At the GGA-PBEsol level, trigonal In₃AlP₄ (space group P3m1) shows a compression modulus of 71 GPa. At the GGA-PBEsol level, InSb-IV (space group Cmcm) shows a compression modulus of 47 GPa. Measurements on InSb (zincblende, F-43m) find a bulk modulus of 46.5 GPa (ultrasonic).